Calculated properties

Q: What does PBEsol give for Sn3Si3Ge2 (Cm, no. 8) (remark: doubtful: it includes the strain energy of another functional's geometry)?
A: The formation energy referenced to the Cm phases of Sn3Ge5 and Sn3Si5 is 11.91 meV per atom.